monoclinic Ca3HfZr2N6 (11-2) [C2/m, #12], terminated by 3 N, with Ca3HfZr2 beneath by r²SCAN -> tensile surface stress averaged over directions 2.3 N/m
corundum aluminum oxide [R-3c, #167], P_i migration, q = +5 by HSE (remark: r2SCAN's barrier changed by +0.91 eV from the smaller supercell to the larger, so it may not be converged in the cell's size) -> migration barrier (in all three dimensions) 3.70 eV
Na4FeO4 [P-1], (001) surface, ending in Na over O, from the bulk band edges by HSE -> electron affinity 2.0 eV
orthorhombic MnAl6 (001), terminated by a half layer of Al, with 2 Al beneath by r²SCAN -> work function 4.3 eV